## Si(100)-(2×1), with one Cl on each dimer atom, etch step (*Si)SiCl3 + HCl(g) → *SiH + SiCl4(g) (HCl breaking the last Si-Si back bond; once the site has reacted with 2 Cl2; Ge in place of one of the site's Si neighbours), 1.18 nm² cell
r2SCAN+rVV10 results
remark: includes the strain of a crowded layer; other bonds change too; the saddle covers only a later part of the step
zero-point energy correction to the activation barrier, measured from the initial state of the path: -0.07 eV
zero-point energy correction to the transition-state energy, relative to the separated reactants: -0.05 eV

## (0001)-oriented β-Si₃N₄ covered by NH₂ and NH species at respective areal densities of 6.0 and 6.0 per nm², etch step (*N)2(*NH)Ti(NH2) + HF(g) + H2O(g) → (*N)2(*NH)TiF + H2O(g) + NH3(g) (HF replacing NH2, with H2O as the proton's relay; Ti in place of the reacting Si atom), 1.50 nm² cell
r2SCAN+rVV10 results
barrier ZPE correction (referenced to the adsorbed initial state): -0.11 eV
ZPE correction to the transition-state energy relative to the separated reactants: 0.08 eV
zero-point energy correction to the co-adsorption energy of the two reactant molecules: 0.19 eV
change in zero-point energy from isolated reactants to isolated products: 0.07 eV

## Si(001)-(2×1)-H surface, reaction SiH4(g) + H* → SiH3* + H2(g) (exchange with a surface group; the two bonds swap partners) at a surface Ge atom next to Si, 2.36 nm² cell
r2SCAN+rVV10 results
zero-point vibrational contribution to the activation energy out of the adsorbed precursor state: -0.06 eV
zero-point energy correction to the transition-state energy relative to the separated reactants: -0.02 eV
ZPE correction to the adsorption energy of the unreacted adsorbed state: 0.04 eV
zero-point correction to ΔE_rxn, from the separated reactants to the separated products: -0.09 eV

## clean Ge(001)-2×1, reaction GeH4(g) → GeH3* + H* (dissociative adsorption) at neighbouring atoms of two dimers in one row (bare Ge and bare Ge), 2.56 nm² cell
r2SCAN+rVV10 results
zero-point vibrational contribution to the activation energy out of the adsorbed precursor state: -0.06 eV
zero-point energy correction to the transition-state energy relative to the separated reactants: -0.04 eV
ZPE correction to the adsorption energy of the unreacted adsorbed state: 0.02 eV
change in the product's energy relative to the separated reactants on including ZPE: 0.03 eV

## amorphous SiO₂ with 4.1 F/nm², ligand transfer F* + SiCl4 → Cl* + SiFCl3, which hands Cl to a top Si atom (originally bonded to 3 O and 1 F), 1.45 nm² cell
r2SCAN+rVV10 results
remark: one patch of a glass that a learned potential made
ZPE correction to Ea (from the adsorbed state): -0.02 eV
zero-point energy correction to the transition-state energy, relative to the separated reactants: 0.00 eV
ZPE correction to the adsorption energy before reaction: 0.02 eV
change in zero-point energy from the separated reactants to the separated products: 0.00 eV

## clean Cu(111), reaction SiH4 → SiH3* + H* (dissociative adsorption), 0.88 nm² cell
r2SCAN+rVV10 results
zero-point vibrational contribution to the activation energy out of the adsorbed precursor state: -0.04 eV
zero-point energy correction to the transition-state energy relative to the separated reactants: -0.07 eV
ZPE correction to the adsorption energy of the unreacted adsorbed state: -0.03 eV
change in the product's energy relative to the separated reactants on including ZPE: -0.03 eV

## 4H-SiC(000-1) slab with the remaining surface sites capped by H atoms, reaction CH3* + H* → CH2* + H2(g) (elimination from an adsorbed fragment; the group's H leaves with the other site's H) at two neighbouring top atoms (C-CH3 and C-H), 0.98 nm² cell
r2SCAN+rVV10 results
zero-point correction to the activation barrier: -0.34 eV
zero-point correction to the reaction energy (to the separated products): -0.42 eV

## amorphous HfO₂ with 6.7 F/nm², ligand transfer F* + Al(C2H5)3 → C2H5* + AlF(C2H5)2, which hands C2H5 to a top Hf atom (originally bonded to 5 F and 1 O), 1.19 nm² cell
r2SCAN+rVV10 results
remark: one patch of a glass that a learned potential made; the surface is metastable, as it has a lower form
ZPE correction to Ea (from the adsorbed state): -0.02 eV
zero-point energy correction to the transition-state energy, relative to the separated reactants: -0.01 eV
ZPE correction to the adsorption energy before reaction: 0.02 eV
change in zero-point energy from the separated reactants to the separated products: 0.00 eV

## bare (110) surface of rutile TiO₂, etch step *OH + *OH → *O + H2O(g) (H2O forming from OH and a neighbouring OH; once the site has reacted with 2 HBr), 1.15 nm² cell
r2SCAN+rVV10 results
remark: sensitive to the slab's thickness; the initial surface may have a lower form
zero-point correction to the activation barrier: -0.10 eV
ZPVE correction to the reaction energy to the isolated products: -0.07 eV

## bare GaAs(001)-β2(2×4), reaction H2O(g) → OH* + H* (dissociative adsorption) at the two atoms of one dimer (bare As and bare As), the dimer is a top one, 2.55 nm² cell
r2SCAN+rVV10 results
zero-point vibrational contribution to the activation energy out of the adsorbed precursor state: -0.17 eV
zero-point energy correction to the transition-state energy relative to the separated reactants: -0.08 eV
ZPE correction to the adsorption energy of the unreacted adsorbed state: 0.09 eV
change in the product's energy relative to the separated reactants on including ZPE: -0.01 eV

## Al(111) with a terrace Br coverage of 0.9 nm⁻², etch step *Al + *Br → AlBr(g) (the Al is an adatom, and takes Br from the terrace), 1.10 nm² cell
r2SCAN+rVV10 results
remark: the saddle may be that of another motion
zero-point energy correction to the activation barrier, measured from the initial state of the path: 0.00 eV

## clean Ge(001)-2×1, reaction P (second layer) + Ge (top layer) → P (top layer) + Ge (second layer) (direct exchange between the top two layers; the two bonded atoms swap places directly, with no adatom or vacancy to help), 2.56 nm² cell
r2SCAN+rVV10 results
remark: its electronic state is in doubt
zero-point correction to the activation barrier (from an intermediate): -0.03 eV

## m-ZrO₂(-111) fluorinated to 18.0 F per nm², ligand transfer F* + AlCl3 → Cl* + AlFCl2, which hands Cl to a top Zr atom (originally bonded to 5 F and 3 O), 1.33 nm² cell
r2SCAN+rVV10 results
remark: the starting site has a lower form; the surface is metastable, as it has a lower form
ZPE correction to Ea (from the adsorbed state): -0.01 eV
zero-point energy correction to the transition-state energy, relative to the separated reactants: 0.03 eV
ZPE correction to the adsorption energy before reaction: 0.04 eV
change in zero-point energy from the separated reactants to the separated products: 0.00 eV

## hydroxylated β-Ga2O3(010), with 5.8 terminal OH and 5.8 bridging OH per nm², reaction O-H* + Sn(tBu)(NMe2)3 → O-Sn(tBu)(NMe2)2* + HNMe2 (first ligand exchange), 1.37 nm² cell
r2SCAN+rVV10 results
remark: other bonds change too
zero-point vibrational contribution to the activation energy out of the adsorbed precursor state: -0.05 eV
zero-point energy correction to the transition-state energy relative to the separated reactants: -0.02 eV
zero-point correction to ΔE_rxn, from the separated reactants to the separated products: 0.01 eV